{"formula": "In6GaSb7", "sg": "P1", "case": "neutral Ga-on-Sb antisite (site 7 of 7), 28-atom supercell, referenced to the pure elements", "xc": "r2SCAN+rVV10", "remark": "doubtful: it includes the strain energy of another functional's geometry", "defect formation energy [eV]": 1.51}
{"formula": "Sc2AgAl2", "sg": "P4/mbm", "case": "neutral Ag-on-Sc antisite, 30-atom supercell, referenced to the pure elements", "xc": "HSE06", "remark": "doubtful: it includes the strain energy of another functional's geometry", "defect formation energy [eV]": 1.39}
{"formula": "Ca2PtAu", "sg": "Amm2", "case": "neutral Ca vacancy (next to 3 Au and 4 Pt), 24-atom cell, from the pure elements", "xc": "GAM", "remark": "doubtful: it includes the strain energy of another functional's geometry", "defect formation energy [eV]": 1.97}
{"formula": "K2NaTlI4", "sg": "P2/m", "case": "neutral O interstitial, 32-atom supercell, referenced to the pure elements", "xc": "r2SCAN+D3(BJ)-ATM", "remark": "doubtful: it includes the strain energy of another functional's geometry", "defect formation energy [eV]": 0.40}
{"formula": "InGa4BP6", "sg": "P1", "case": "neutral vacant P site (site 4 of 6), 24-atom supercell, referenced to the pure elements", "xc": "PBEsol", "defect formation energy [eV]": 2.37}
{"formula": "Ti5V3C4", "sg": "Cm", "case": "neutral vacant vanadium site (site 2 of 3), 36-atom supercell, referenced to the pure elements", "xc": "HSE06", "remark": "doubtful: it includes the strain energy of another functional's geometry", "defect formation energy [eV]": 4.61}
{"formula": "Mg4Au2Ag3", "sg": "P-3m1", "case": "neutral Ag vacancy (14-fold site), 36-atom cell, from the pure elements", "xc": "PBEsol", "defect formation energy [eV]": 0.65}
{"formula": "Ca2IrSi", "sg": "R3m", "case": "neutral Ir vacancy, 28-atom cell, from the pure elements", "xc": "rSCAN", "remark": "doubtful: it includes the strain energy of another functional's geometry", "defect formation energy [eV]": 2.35}
{"formula": "ordered GaP0.25As0.5Sb0.25", "sg": "Pm", "case": "neutral vacant Ga site (next to 3 As and 1 Sb), 32-atom supercell, referenced to the pure elements", "xc": "MACE-MPA-0 (machine-learned potential)", "defect formation energy [eV]": 1.62}
{"formula": "rock-salt ScP", "sg": "Fm-3m", "case": "neutral P vacancy, 32-atom cell, P-rich", "xc": "PBEsol", "defect formation energy [eV]": 2.91}
{"formula": "ordered Zr0.2Ti0.8Se2", "sg": "P-3m1", "case": "neutral vacant Ti site (site 1 of 2), 45-atom supercell, referenced to the pure elements", "xc": "r2SCAN+D3(BJ)", "defect formation energy [eV]": 6.77}
{"formula": "TaMo3Ge7Si", "sg": "Pm", "case": "neutral Mo-on-Ge antisite (next to 4 Ge, 3 Mo and 1 Ta), 24-atom supercell, referenced to the pure elements", "xc": "r2SCAN", "defect formation energy [eV]": 2.07}
{"formula": "ordered Zr0.5Ti0.5PdCuAl", "sg": "P-4m2", "case": "neutral Cu-on-Ti antisite, 32-atom supercell, referenced to the pure elements", "xc": "PET-OMAD-S (machine-learned potential)", "defect formation energy [eV]": 1.34}
{"formula": "HfNbPtS6", "sg": "P3m1", "case": "neutral Li interstitial, 36-atom cell, from the pure elements", "xc": "PET-OMat-S (machine-learned potential)", "remark": "doubtful: it includes the strain energy of another functional's geometry", "defect formation energy [eV]": -1.82}
{"formula": "Cs2BaSn2Te4", "sg": "C2/m", "case": "neutral H interstitial, 27-atom supercell, referenced to the pure elements", "xc": "AM05", "remark": "doubtful: it includes the strain energy of another functional's geometry", "defect formation energy [eV]": 0.99}
{"formula": "MgHg5SeTe5", "sg": "P1", "case": "neutral vacant Hg site (site 1 of 5), 36-atom supercell, referenced to the pure elements", "xc": "PET-MAD-S 1.6 (machine-learned potential)", "defect formation energy [eV]": 1.48}
{"formula": "In4PAsSb2", "sg": "I-42m", "case": "neutral Sb vacancy, 32-atom cell, from the pure elements", "xc": "r2SCAN", "remark": "doubtful", "defect formation energy [eV]": 2.53}
{"formula": "ordered Sn1.5Si2.5Ge3C", "sg": "P1", "case": "neutral vacant Si site (site 1 of 5), 32-atom supercell, referenced to the pure elements", "xc": "LAK", "remark": "doubtful: it includes the strain energy of another functional's geometry", "defect formation energy [eV]": 0.34}
{"formula": "Al6P2As3Sb", "sg": "Pmm2", "case": "neutral vacant P site (site 2 of 2), 24-atom supercell, referenced to the pure elements", "xc": "r2SCAN+D3(BJ)-ATM", "defect formation energy [eV]": 4.55}
{"formula": "ordered Ba0.75Ca0.25F2", "sg": "I4/mmm", "case": "neutral Ca-on-Ba antisite (site 2 of 2), 24-atom supercell, referenced to the pure elements", "xc": "SevenNet-0 (machine-learned potential)", "defect formation energy [eV]": 0.39}
{"formula": "LaCu2Zn2", "sg": "I4/mmm", "case": "neutral Zn-on-La antisite, 25-atom supercell, referenced to the pure elements", "xc": "r2SCAN+D3(BJ)", "defect formation energy [eV]": 2.71}
{"formula": "Bi2InSe4I", "sg": "C2/m", "case": "neutral vacant Se site (next to 2 Bi and 1 In), 24-atom supercell, referenced to the pure elements", "xc": "r2SCAN-L", "remark": "doubtful: it includes the strain energy of another functional's geometry", "defect formation energy [eV]": 1.87}
{"formula": "PdAl6Ge2", "sg": "P31m", "case": "neutral Ge vacancy, 27-atom cell, from the pure elements", "xc": "PBEsol", "defect formation energy [eV]": 0.72}
{"formula": "ordered Sn0.2Ge0.8S0.8Se0.2", "sg": "Cm", "case": "neutral vacant Ge site (site 1 of 4), 30-atom supercell, referenced to the pure elements", "xc": "revTPSS", "remark": "doubtful: it includes the strain energy of another functional's geometry", "defect formation energy [eV]": 0.20}